crystal & case & theory & remark & result \\
\hline
amorphous Si2N2O & reaction Si-O + H2O → Si-OH + H-O of one molecule with one Si-O bond, at one 1.61 Å bond picked as typical, with the attacked Si bonded to 3 O and 1 N, and the leaving O to 2 Si at an angle of 122° to the bond, with the molecule beside it, before it reacts & r²SCAN+rVV10 & a learned potential made the glass & Si···O separation of the attacked centre and the leaving atom 1.61 angstrom; Si(attacked)–O(molecule) distance 2.85 angstrom; d(O_molecule–H_transferred) 0.98 angstrom; distance of the transferred hydrogen atom from the leaving oxygen atom 2.87 angstrom \\
OH-terminated amorphous SiO$_2$ (4.1 OH nm⁻²) & (dimethylamino)dimethyl(octyl)silane adsorbed, supercell area of 2.90 nm² & HSE06-D3(BJ)//r²SCAN+rVV10 & not checked against measurements; crowded by its periodic images; one patch of a glass that a learned potential made; the slab has a lower form & energy change on adsorption of the intact molecule (negative if bound) -1.47 eV \\
a-InGaZnO$_4$ (low density, 5.53 g/cc) & O atom (bonded to 1 In, 2 Ga and 1 Zn; 3.48 Å from the defect) at an O vacancy holding two H (charge 0; as two H on metals; the missing O was bonded to 2 In and 1 Zn; nearest metals In at 2.0 Å, Zn at 2.1 Å, In at 2.1 Å, Zn at 3.6 Å and Zn at 3.6 Å) & r²SCAN & such values missed their lab check; a learned potential made the glass & C_Q(¹⁷O) -1.40 MHz; quadrupolar asymmetry parameter η$_Q$ 0.86 \\
TiI4 + H2O2 → Ti(OOH)I3 + HI protolysis transition state in the gas phase & singlet path & ωB97X-D3(BJ) & - & bond-breaking Ti···I distance 3.69 angstrom; breaking-bond Ti-I MBO 0.14; bond-breaking H···O distance 1.19 angstrom; breaking-bond H-O MBO 0.47; distance between the Ti and O atoms of the bond being made 2.00 angstrom; Mayer bond order of the incipient Ti···O bond 1.06 \\